Formula & Symmetry & System & Method & Result \\
\hline
monoclinic La₄InGe & No. 11 & point defect K_{La} (next to 2 Ge and 1 In), 1 in 16 & GGA-PBEsol & substitutional energy 1.54 eV \\
orthorhombic Ca₂PtAu(010) surface & No. 38 & 7.8 Å film & HSE12s & density of states within about 0.2 eV of the Fermi energy 0.368 states/eV per atom \\
orthorhombic Ir₄Co₆AgRh & No. 42 & - & PET-OMat-S (machine-learned potential) & speed of sound (shear waves, polycrystal) 2.675 km s⁻¹; Debye temperature (elastic) 375.5 K \\
orthorhombic Re₆Fe₆Al₃Ga & No. 42 & - & r²SCAN & density of states within about 0.4 eV of the Fermi energy 0.682 states/eV per atom; spin polarization near the Fermi level -10.48 %; largest on-site spin moment 2.844 μB \\